Calculated properties

Q: What does r²SCAN-D4//ωB97X-D3(BJ) give for the CrO(NH2)2 + O channel of gas-phase CrO2(NH2)2 dissociation (remark: not checked against measurements; the double hybrid and the other functionals disagree; a structure keeps a stray imaginary mode)?
A: The bond dissociation energy at 0 K is 5.44 eV.

Q: What does PBE0-D3(BJ)//ωB97X-D3(BJ) give for the gas-phase dissociation InMe2(AsH3) → InMe2 + AsH3 (remark: not checked against measurements)?
A: The bond dissociation energy at 0 K is 0.21 eV.